Task: estimate the transition-state theory on rev-vdW-DF2//r²SCAN+rVV10 result for the etch step (*Ge)2(*GeH)Si(OH) + H2O(g) → (*Ge)2Si(OH)2 + *GeH2 (H2O breaking the Si-Ge dimer bond) on Si₀.₅Ge₀.₅(100)-(2×1):H (one H per dimer atom) (Si site, starting coordination 1 O (1.66 Å) + 3 Ge (2.39, 2.39, 2.46 Å), rupture of the 2.46 Å bond, lateral cell area 1.22 nm²) (remark: r2SCAN+rVV10 missed its lab check on barriers; one random arrangement of the alloy).
Answer: log10 of the reaction rate per free site in s⁻¹ from the gas phase at 1 Torr and 25 °C -10.3, log10 of the reaction rate per free site in s⁻¹ from the gas phase at 1 Torr and 250 °C -4.9, log10 of the reaction rate per free site in s⁻¹ from the gas phase at 1 Torr and 600 °C -2.0, log10 k (k in s⁻¹, reaction from the adsorbed state, 25 °C) -6.6, log10 k (k in s⁻¹, reaction from the adsorbed state, 250 °C) 1.3 and log10 k (k in s⁻¹, reaction from the adsorbed state, 600 °C) 5.6

Task: estimate the transition-state theory on RPBE//r²SCAN+rVV10 result for the reaction H(g) + Cl* → HCl(g) (abstraction by a radical) at a surface Ge atom on Cl-covered Ge(110) (1.36 nm² cell) (remark: r2SCAN+rVV10 missed its lab check on barriers; includes the strain of a crowded layer).
Answer: log10 of the reaction rate per free site in s⁻¹ from the gas at 1 Torr and 300 °C 5.7

Q: What does transition-state theory on HSE06-D3(BJ)//r²SCAN+rVV10 with a ωB97M-V cluster correction give for the etch step (*O)Si(OH)3 + H2O(g) → *OH + Si(OH)4(g) (H2O breaking the last Si-O back bond, with a neighbouring group of the surface as the proton's relay; once the site has reacted with 1 H2O) on (0001)-oriented α-quartz (SiO₂) with 9.7 × 10¹⁴ geminal surface hydroxyls per cm² (periodic slab with a lateral area of 1.44 nm²) (remark: r2SCAN+rVV10 missed its lab check on barriers; a higher saddle may lie on the way)?
A: The log10 of the reaction rate per free site in s⁻¹ from the gas phase at 1 Torr and 25 °C is -20.7, the log10 of the reaction rate per free site in s⁻¹ from the gas phase at 1 Torr and 250 °C is -11.4, the log10 of the reaction rate per free site in s⁻¹ from the gas phase at 1 Torr and 600 °C is -6.4, the log10 k (k in s⁻¹, reaction from the adsorbed state, 25 °C) is -18.9, the log10 k (k in s⁻¹, reaction from the adsorbed state, 250 °C) is -5.8 and the log10 k (k in s⁻¹, reaction from the adsorbed state, 600 °C) is 1.2.

Task: estimate the transition-state theory on r²SCAN+rVV10 result for the etch step (*Si)GeBr3 + HF(g) → *SiH + GeBr3F(g) (HF breaking the last Ge-Si back bond) on Si(111), with one H on each top Si atom (1.15 nm² cell) (remark: this method missed its lab check on barriers; a lower path may exist).
Answer: log10 of the reaction rate per free site (s⁻¹) from the gas at 1 Torr and 25 °C -29.9, log10 of the reaction rate per free site (s⁻¹) from the gas at 1 Torr and 250 °C -15.9, log10 of the reaction rate per free site (s⁻¹) from the gas at 1 Torr and 600 °C -8.3, log10 of the surface reaction rate constant in s⁻¹ at 25 °C, from the adsorbed state -25.0 and log10 of the surface reaction rate constant in s⁻¹ at 250 °C, from the adsorbed state -9.3

Task: estimate the transition-state theory on RPBE//r²SCAN+rVV10 result for the etch step (*N)2(*NH)Si(OH) + HF(g) → (*N)(*NH)SiF(OH) + *NH (HF breaking the Si-N back bond (to *N)) on β-Si₃N₄(0001) with NH₂ and NH coverages of 6.0 and 6.0 nm⁻² (periodic slab with a lateral area of 1.50 nm²) (remark: r2SCAN+rVV10 missed its lab check on barriers; a higher saddle may lie on the way).
Answer: log10 of the reaction rate per free site in s⁻¹ from the gas phase at 1 Torr and 250 °C -16.4, log10 of the reaction rate per free site in s⁻¹ from the gas phase at 1 Torr and 600 °C -8.9, log10 k (k in s⁻¹, reaction from the adsorbed state, 25 °C) -26.8, log10 k (k in s⁻¹, reaction from the adsorbed state, 250 °C) -10.0 and log10 k (k in s⁻¹, reaction from the adsorbed state, 600 °C) -1.0

Q: What does transition-state theory on RPBE//r²SCAN+rVV10 give for the reaction SiH3CH3(g) → SiH2CH3* + H* (dissociative adsorption) at the two atoms of one dimer (bare Si and bare Si) on clean Si₀.₇₅Ge₀.₂₅(001)-(2×1) surface of a layer commensurate with the silicon lattice (−1.0% in-plane strain) (2.36 nm² slab cell) (remark: r2SCAN+rVV10 missed its lab check on barriers; one random arrangement of the alloy)?
A: The log10 of the reaction rate per free site in s⁻¹ from the gas at 1 Torr and 400 °C is -1.2, the log10 of the reaction rate per free site in s⁻¹ from the gas at 1 Torr and 600 °C is -0.4, the log10 of the reaction rate per free site in s⁻¹ from the gas at 1 Torr and 800 °C is 0.1 and the log10 of the reaction rate per free site in s⁻¹ from the gas at 1 Torr and 1000 °C is 0.5.

Task: estimate the transition-state theory on HSE06-D3(BJ)//r²SCAN+rVV10 result for the reaction N-AlMeCl* + NH3 → N-AlCl(NH2)* + CH4 (co-reactant's ligand exchange; following N-H* + AlMe2Cl → N-AlMeCl* + CH4; the grafted Al is bonded to one N and one NH2 of the surface) on AlN(10-10) with Al-NH₂ and N-H surface groups, one on each top Al and N atom (0.93 nm² slab cell) (remark: r2SCAN+rVV10 missed its lab check on barriers).
Answer: log10 of the reaction rate per free site in s⁻¹ from the gas at 1 Torr and 100 °C -13.3, log10 of the reaction rate per free site in s⁻¹ from the gas at 1 Torr and 200 °C -9.9, log10 of the reaction rate per free site in s⁻¹ from the gas at 1 Torr and 300 °C -7.7, log10 of the reaction rate per free site in s⁻¹ from the gas at 1 Torr and 400 °C -6.1, log10 of the surface reaction rate constant in s⁻¹, starting from the adsorbed state, at 100 °C -7.7 and log10 of the surface reaction rate constant in s⁻¹, starting from the adsorbed state, at 200 °C -3.3